* niobium vanadium oxide NbVO5 [No. 62], Ge atom occupying an O lattice site (site 3 of 4), site fraction 1/20: HSEsol (remark: doubtful: differences from other cells or methods may come from unequal k-meshes, smearings or other settings) maximum atom-resolved spin moment 1.503 μB
* PdPtPTe3 [No. 12]: DFT-r2SCAN V/N 23.6 Å³/atom